Calculated properties

Na2SbO3F (I4mm) by DFT-r2SCAN -> density 4.294 g cm⁻³, ⟨dNN⟩ 2.026 Å, unit cell dimension a 3.867 Å, c 12.14 Å, mean distance between the sodium site and the 9 closest atoms 2.663 Å
CGe2Si5 (P3m1), +2.25% shear strain between [11-20] and [1-100] by GFN1-xTB (tight binding) -> density of states within about 0.2 eV of the Fermi energy 0.100 states/eV per atom, strain energy per atom 0.845 meV atom⁻¹, shear stress τ 0.571 GPa